Y4MnGe8 in Pmm2 by DFT-r2SCAN → largest spin moment within a sphere 3.28 μB
BaFe₃C₄O₁₂ in R3, no. 146 by r²SCAN+U → mean spins with what they induce (Fe) 4 μB
ZnRu₄Ti₃ in R3̄m, no. 166 by DFT-r2SCAN → absorption of a small sphere in water (400 to 700 nm) 6.8 μm²/μm³, absorption of a small sphere in water (700 to 1350 nm) 4.5 μm²/μm³
InPd₅Mg₄ in P4/mmm, no. 123 by DFT-r2SCAN → field gradient Vzz (In) -3.91 ×10²¹ V/m², field gradient's asymmetry (In) 0.00, quadrupole coupling size (In) 73.0 MHz, highest NQR line (In) 12.2 MHz